TiAs (space group No. 194) by HSE06, intrinsic part, bands filled at 300 K (remark: two meshes differ by 9) => HSE06 spin Hall conductivity with spin polarization parallel to the spin current 11 ħ/e S/cm